Formula  Symmetry  System  Theory  Remark  Result
h-BN  P63/mmc  interstitial H, at the measured lattice, charge 0, spin 1/2, about C3v symmetry, nucleus: N with 3 B at 1.45 Å, 3.26 Å from the atom with the most spin, mean of 3 alike  PBEsol on HSE06 geometries  this charge is never the stable one  isotropic ¹⁴N hyperfine coupling a 0.16 MHz; axial ¹⁴N hyperfine coupling b (A∥ = a + 2b) 0.75 MHz; quadrupole coupling eQVzz/h of ¹⁴N 0.19 MHz; net spin on the atom (in its Voronoi cell) 0.015 electrons
bare CoSi2(111), ending in a Si-Co-Si trilayer  -  (dimethylamino)trimethylsilane adsorbed, 1.10 nm² cell, gas at 10 Pa  transition-state theory on r2SCAN+rVV10  not checked against measurements  log10 of the equilibrium fractional coverage by the intact molecule, ignoring reactions (250 °C) -5.3
amorphous In-Ga-Zn-O (In:Ga:Zn = 4:1:1)  -  O atom (bonded to 1 In, 1 Ga and 2 Zn at 1.92 to 2.18 Å), pristine, quenched model 3  LAK on r2SCAN geometries  such values missed their lab check; a learned potential made the glass  quadrupole coupling C_Q of ¹⁷O -1.80 MHz
monoclinic HfO$_{2}$  -  Ti-O pair (Ti$_{\mathrm{Hf}}$–O$_{\mathrm{i}}$), q = -2, 3-fold coordinated O site, host O–Hf bond lengths 2.04–2.14 Å  r²SCAN  -  Bader charge of O (one atom 4.2 Å from the defect's centre, the higher in value of 2 sorts there) -1.23 e; Bader charge of O (one atom 4.5 Å from the defect's centre) -1.21 e; Bader charge of Hf (one atom 4.5 Å from the defect's centre) 2.65 e; Bader charge of O (one atom 5.3 Å from the defect's centre) -1.33 e; Bader charge of O (one atom 5.6 Å from the defect's centre) -1.33 e
cubic Cu  Fm-3m, cubic  B-N interstitial pair, 108-atom host supercell, solutes separated by 1.44 Å, 2 host atoms adjacent to both, 6 copper atoms around B and 6 around N  r²SCAN  -  change in the relaxation volume on pairing 0.5 Å³; largest displacement of a host atom 0.58 Å; Bader charge of B 0.55 e; shortest B-Cu distance 2.00 Å; Bader charge of N -1.65 e; shortest N-Cu distance 1.95 Å
aqueous oxidation of the Si-H bond of Si(OSiH3)(SiH3)2-H (a cluster model of silicon's native oxide) by H2O2  -  3 extra explicit H2O, [etchant] = 1 M, multistep oxidation pathway  LC-ωPBE-D3(BJ)/SMD//B3LYP-D4  this method missed its lab check; the change with temperature is unreliable  log10 of the Eyring rate per bond in s⁻¹ (80 °C, 1 mol/L of etchant) -10.2
orthorhombic HfO$_{2}$(100) film on an amorphous SiO$_{2}$ substrate  -  added O atom (bonded to 2 Si at 1.60 Å with an angle of 136°; 6.1 Å into the amorphous SiO2 from the interface) at interstitial O (charge 0; 6.2 Å into the amorphous SiO2 from the interface) in a stack  HSE06 ΔSCF  atoms' shifts narrowly missed their lab check; one small model of the interface; includes this model's interface dipole  core-level O 1s binding-energy shift (relative to the mean line inside the orthorhombic HfO2 without the defect) 2.01 eV
zinc-blende Si$_{0.5}$Ge$_{0.5}$  F-43m, cubic  interstitial Zn (Zn$_{\mathrm{i}}$) diffusion, an ordered alloy, path: the lowest for long-range travel, charge +2  r²SCAN  a rival form or path lies close; not checked against measurements  migration volume (positive if pressure raises the barrier) 3.7 Å³; slope of the migration barrier with tensile biaxial strain in the (001) plane -25 meV/%; slope of the migration barrier with tensile strain under uniaxial stress along [110] (minimum over orientations) -18 meV/%; slope of the migration barrier with tensile strain under uniaxial stress along [110] (maximum over orientations) -7 meV/%
gas-phase dissociative electron attachment e⁻ + Hdmpd → CH3C(CH)CH3 + CH3CCH2⁻  -  parent molecule: 2,4-dimethyl-1,3-pentadiene  PBE0-D3(BJ)//ωB97X-D3(BJ)  not checked against measurements  thermochemical threshold energy at 0 K 4.14 eV
5-layer stack of WS2 in AbA BcB CaC AcA CbC stacking  -  site letters run upward through the stack, cations lowercase and anions uppercase  optB86b-vdW  not checked against measurements  lattice constant (fixed at the lone layer's) 3.168 Å; interlayer binding energy (per interface) 25.18 meV/Å²; electrostatic potential step (vacuum above minus below) -172.6 mV; out-of-plane 2D polarization (positive upward) -1.528 pC/m
dangling O bond (O bonded to only one Hf) near the amorphous HfO$_{2}$/single-layer WS$_{2}$ interface  -  in the amorphous HfO$_{2}$, 2.0 Å away from interface 1  TASK  one site in one model; a metastable level in HSE06; the same calculation in HSE06 missed its lab check  transition level above valence band of monolayer WS2 (0/-1) 0.14 eV
polar orthorhombic (Pca21) HfO2 with La on 3.12% of the cation sites and F on 1.56% of the anion sites  -  stress-free, one quasi-random Hf31LaO63F cell  r2SCAN+rVV10  not checked against measurements  mean optical permittivity 4.70
α-quartz SiO$_{2}$  -  As-H pair (As$_{\mathrm{Si}}$–H$_{\mathrm{i}}$), spin-polarized, total moment 1 μB at charge state +1 and 0 μB at charge state 0, not the lowest-energy structure but a metastable one at charge state +1  HISS  it has rearranged away from the named sites; one charge is never the lowest (negative U); one vibration describes it poorly; such barriers missed their lab check, and real ones can be far lower  classical capture barrier from the configuration-coordinate curves (hole capture at charge 0) 0.25 eV; Marcus capture barrier (hole capture at charge 0) 0.04 eV
amorphous In-Zn-O with In:Zn = 1:3  -  O atom (bonded to 1 In and 3 Zn at 1.96 to 2.13 Å) (the higher in coupling of 2 such), pristine, quenched model 4  LAK on r2SCAN geometries  such values missed their lab check; a learned potential made the glass  quadrupole coupling C_Q of ¹⁷O 2.63 MHz
gas-phase reaction InMe2(NHiPr) → InMe2(NH2) + propene  -  -  r2SCAN-D4//PBE0-D3(BJ)  not checked against measurements  activation enthalpy at 298 K (one step) 251.7 kJ/mol
NiAl  Pm-3m  step along [001] on the (110) surface, unreconstructed, one layer high, from the vicinal (320) surface with terraces 10.1 Å wide, second lowest-energy edge termination in PBEsol at midway chemical potentials, whose least coordinated atom is Ni with 8 neighbours, with 0.5 fewer Al atoms per period than the crystal and its terraces would have  r2SCAN+rVV10 on rescaled PBEsol geometries  such dipoles came out smaller than the few measured ones  step dipole moment per period (positive if it lowers the work function) 0.143 D
interstitial H near the interface of Si$_{3}$N$_{4}$ with Al$_{0.25}$Ga$_{0.75}$N of either polarity  -  depth 5.8 Å in Al$_{0.25}$Ga$_{0.75}$N from interface 2 (N-polar (000-1) Al$_{0.25}$Ga$_{0.75}$N/Si$_{3}$N$_{4}$), q = +1: bonded to 1 N, q = -1: bonded to 3 Al  HSE06  one site in one model; the H stays a proton, with its electrons on the stack's own atoms; its depth differs with its charge; this method missed its lab check  effective correlation energy U (charge 0) -2.80 eV
gas-phase reaction SnMe3(nPr) → SnHMe3 + propene  -  -  PBE0-D3(BJ)  -  magnitude of the transition state's imaginary frequency 839 cm-1; C-H distance in the transition state (breaking bond) 1.777 Å; Sn-C distance in the transition state (breaking bond) 2.480 Å; Sn-H distance in the transition state (forming bond) 1.946 Å
wet-etch step in which HF(aq) with HCl(aq) cleaves the Si-Si bond of Si(SiH$_{3}$)(OH)$_{2}$-SiH$_{3}$ (cluster model of Si)  -  3 additional explicit water molecules, 1 M preassociated etchant, associative pathway  r2SCAN-D4/SMD//B3LYP-D4  this method missed its lab check  Gibbs energy barrier at 25 °C (largest rise from the reactants or any minimum reached first) 87.0 kJ/mol; log10 of the Eyring rate per bond in s⁻¹ (25 °C, 1 mol/L of preassociated etchant) -2.5
clean ruthenium (0001) surface  -  reaction Ru(EtCp)2 → C14H17Ru* + H* (by C-H scission; Ru(EtCp)2 = bis(ethylcyclopentadienyl)ruthenium) at a full inhibitor layer of C6H6 (bound by C6H6 → C6H6*; 2.5 per nm²), 1.57 nm² supercell  rev-vdW-DF2//r2SCAN+rVV10  not checked against measurements; includes a rearrangement of the surface; the inhibitors move aside, over an unknown barrier  transition-state energy (relative to the separated reactants) 1.16 eV; activation barrier (from the adsorbed state) 1.85 eV; shift of the transition-state energy by the inhibitor (inhibited less uninhibited surface, each at its best site) 2.99 eV; reaction energy (from the separated reactants to the adsorbed products) 0.46 eV
Al-terminated γ-TiAl(110) surface with one topmost-layer Al atom replaced by Sb  -  Miller indices refer to the four-atom cell  r2SCAN+rVV10 on rescaled rev-vdW-DF2 geometries  the same calculation in rev-vdW-DF2 missed its lab check on pure metals; the slab may have a lower magnetic state  substitution energy (Sb taken from gaseous SbH3 minus 3/2 H2, Al returned to solid Al) -2.39 eV; segregation energy (from the like site 5.5 Å deep, negative if this site is favored) -1.21 eV
Si–N bond-breaking reaction between H$_{2}$PO$_{4}$⁻ and a cluster mimicking silicon nitride (SiF$_{3}$-N(SiH$_{3}$)$_{2}$) under aqueous conditions  -  3 additional explicit water molecules, 1 M etchant, associative pathway, not the lowest path found  ωB97M-V/SMD//B3LYP-D4  this method missed its lab check; ωB97M-V's Si-N barriers are far below those from measured etch rates  Gibbs energy barrier at 25 °C (largest rise from the reactants or any minimum reached first) 50.5 kJ/mol
an O vacancy with added N near the interface of amorphous SiO2 on amorphous InGaZnO4  -  3.3 Å into the amorphous InGaZnO4 from interface 1  r²SCAN  one site in one model; includes a wider rearrangement of the stack; its depth differs with its charge; not checked against measurements  binding energy (positive if bound) relative to a free N atom (charge +1 before and after) 3.90 eV
F⁻ + IrO$_{2}$⁺ ion-pair channel of gas-phase IrO$_{2}$F under electron impact  -  -  r2SCAN-D4//ωB97X-D3(BJ)  not checked against measurements  thermochemical threshold energy at 0 K 11.53 eV
dissociative ionization of gas-phase CBr$_{2}$I$_{2}$ by electron impact to give CBr$_{2}$I⁺ + I + 2e⁻  -  -  r2SCAN-D4//ωB97X-D3(BJ)  -  thermochemical threshold energy at 0 K 9.06 eV
the gas-phase dissociation BCl3(NHMe2) → BCl2(NHMe2) + Cl  -  -  PBE0-D3(BJ)//ωB97X-D3(BJ)  not checked against measurements  bond dissociation energy at 0 K 4.86 eV
zircon-type ZrSiO$_{4}$  -  Sc atom occupying a Zr lattice site, dopant-favourable growth limit, (Δμ_Sc, Δμ_Zr) = (-8.22, -9.29) eV with respect to the elements  r2SCAN with HSE06 band edges  not checked against measurements  formation energy with Fermi level at valence band top (charge +1) 2.13 eV; formation energy with Fermi level at valence band top (charge -1) 3.06 eV; formation energy with Fermi level in mid gap -0.17 eV
NH$_{2}$/H-terminated AlN(10-10) (one NH$_{2}$ on each surface Al, one H on each surface N)  -  band of the antisymmetric N-H stretch of weakly hydrogen-bonded NH2 bonded to Al (3 modes per cell) at the reacting site before the step N-H* + Hf(NEtMe)4 → N-Hf(NEtMe)3* + HNEtMe, cell area 0.9 nm²  PBEsol  not checked against measurements; rough, from few k-points  infrared intensity (per cell, summed over both in-plane directions) 72 km/mol
gas-phase dissociative ionization e⁻ + SiPhF3 → SiF3 + Ph⁺ + 2 e⁻  -  -  PBE0-D3(BJ)//ωB97X-D3(BJ)  not checked against measurements  thermochemical threshold energy at 0 K 12.78 eV
hydrogenated a-SiC containing 42 atom % H (Si$_{40}$C$_{44}$H$_{60}$ supercell)  -  reaction Si-H + NH3 → Si-NH2 + H2 of one molecule with one Si-H bond, single site chosen for low product energy, bond length: 1.5 Å, attacked Si coordination: 1 H + 3 C, leaving H coordination: 1 Si  r2SCAN+rVV10  this method missed its lab check on reaction energies; the glass is a bond-switching model  reaction energy (from the free gas and the empty glass, with the by-product removed to the gas, negative if favourable) -0.41 eV
B/P co-doped amorphous silica (3 B and 2 P per 14 Si, Si$_{28}$B$_{6}$P$_{4}$O$_{75}$ supercell)  -  reaction P-O + H2O → P-OH + H-O of one molecule with one P-O bond, for one 1.58 Å P–O bond chosen for a low-energy transition state, attacked P bonded to 4 O, leaving O bonded to 1 P and 1 Si with a bond angle of 131°  rev-vdW-DF2 on r2SCAN+rVV10 geometries  not checked against measurements; the glass is a bond-switching model; other bonds change too  energy of the molecule beside the bond before it reacts (relative to the free gas and the empty glass) -0.41 eV
reactant complex (RC) of HfI$_{4}$(g) + cyclo[OSiH$_{2}$OSiH$_{2}$OSiH$_{2}$OSiH$_{2}$](g) → Hf(OSiH$_{2}$OSiH$_{2}$OSiH$_{2}$OSiH$_{2}$I)I$_{3}$(g)  -  singlet; second reactant: a molecular model of a siloxane ring of four Si; surface modeled: silica  r2SCAN-D4//ωB97X-D3(BJ)  not checked against measurements  enthalpy at 298 K relative to the separated reactants -18.4 kJ/mol